Simulation summary

Q: What does r2SCAN, from the optical spectrum give for NbSbS2 (P-6m2)?
A: The plasma frequency of the conduction electrons is 5.34 eV.

Task: estimate the r2SCAN result for AuSb (Fm-3m).
Answer: heat of formation 0.0 eV/atom

Task: estimate the r2SCAN result for LiNiRhGe (No. 216).
Answer: calculated energy band gap 0.0 eV

Q: What does r2SCAN give for BaCdS2 (No. 62)?
A: The electron density-of-states effective mass is 0.33 m0, the electron effective mass in the lightest direction is 0.28 m0, the electron effective mass in the heaviest direction is 0.46 m0, the vertical energy gap from the conduction band edge to the next band up is 0.40 eV, the DOS effective mass md* for holes is 2.73 m0 and the effective hole mass mh* along the direction of smallest mass is 0.41 m0.

Q: What does r2SCAN give for ordered Sr0.5Ca0.5I0.5Br1.5 (No. 14)?
A: The high-frequency dielectric constant ε∞ is 3.47.

Q: What does r2SCAN give for MgPdSn (No. 129)?
A: The volume per atom is 20 Å³ per atom.

Q: What does optB86b-vdW give for hexagonal Li2O2 (P63/mmc)?
A: The mass per unit volume is 2.35 g/cm^3 and the formation energy ΔEcp relative to the most competing phases is -43 meV per atom.
As measured, Li2O2 (P63/mmc) has a density of 2.31 g/cm³.

Task: estimate the r2SCAN+rVV10 result for Bi4O7 (No. 19) (remark: without LO-TO splitting).
Answer: highest-frequency Γ mode without LO–TO splitting 657 cm^-1